heavily doped Si (Fd-3m) with Sb substituting for 1.56% of the host atoms (7.7×10²⁰ cm⁻³), neutral dopant in a -43m configuration, repeated periodically, cell clamped at the dopant-free r2SCAN lattice; r²SCAN (remark: not checked against measurements); average distance from Sb to its nearest neighbors: 2.559 Å; distance of Sb from the ideal lattice position: 0.00 Å; average nearest-neighbor distance of the replaced atom in the undoped crystal: 2.357 Å
Mo((CH3)3CN)2(CH3NCH2)(N(CH3)2) adsorbed on Si-terminated hexagonal MoSi2(10-11); rev-vdW-DF2; longest C-C bond length in the adsorbate: 1.54 Å
gas-phase ion-pair formation e⁻ + AlH2Me → AlHMe⁺ + H⁻ + e⁻; CCSD(T)//ωB97X-D3(BJ) (remark: not checked against measurements); thermochemical onset at 0 K: 9.49 eV
Co(CO)3(NO) adsorbed on the hydroxylated monoclinic HfO2 (-111) surface (2.3 terminal OH/nm² and 2.3 bridging OH/nm²), molecular adsorption, coverage 0.76 nm⁻²; r²SCAN+rVV10 (remark: a bond of the surface opens); shortest O-Hf bond length between adsorbate and surface: 2.26 Å; shortest C-O bond length between adsorbate and surface: 1.32 Å; largest change in C-O bond length on adsorption: 0.132 Å; largest change in Co-C bond length on adsorption: 0.121 Å; largest change in N-O bond length on adsorption: 0.048 Å
the reaction Ni(CH2CHCH2)(Cp)* + H* → Ni(CH2CHCH2)* + CpH* on Ni(111); harmonic transition-state theory on r²SCAN+rVV10//rev-vdW-DF2 (remark: the same calculation in rev-vdW-DF2 missed its lab check on barriers; the path may rise further; a lower path, on which other bonds change too, may exist; only an estimate, as no saddle converged); log10 of the site-normalized forward rate constant in s⁻¹ at unit coverages, 200 °C: 6.5; log10 of the site-normalized forward rate constant in s⁻¹ at unit coverages, 300 °C: 7.5; log10 of the site-normalized forward rate constant in s⁻¹ at unit coverages, 400 °C: 8.1; common logarithm of the rate constant of the back reaction in s⁻¹ per site, at 300 °C and unit coverages: 1.8
Ti at the (10-11)[1-210] symmetric tilt boundary in hexagonal close-packed Ru, dopant on Ru site, 7.6 dopant atoms/nm²; LAK + Landauer transport (remark: the same calculation in r2SCAN missed its lab check on pure metals' clean boundaries; may not be converged); solute contribution to the specific grain boundary resistance: 0.469 fΩ m²; RA: 0.757 fΩ m²; electron reflection coefficient R (mean): 55.2 %; Landauer–Büttiker conductance per unit area: 0.7294 ×10¹⁵ S/m²
Mo3Si (Pm-3n), (110) surface, outer planes as cut: Si2/Mo2/Mo2/Mo2 at depths of 0.0/0.9/1.7/2.6 Å; optB88-vdW//rev-vdW-DF2 (remark: not checked against measurements); surface energy per unit area (at mid-range chemical potentials): 2.09 J/m²
the gas-phase dissociative electron attachment e⁻ + BFCl2 → BCl2⁻ + F; B2GP-PLYP-D3(BJ)//ωB97X-D3(BJ) (remark: not checked against measurements); thermochemical onset at 0 K: 5.81 eV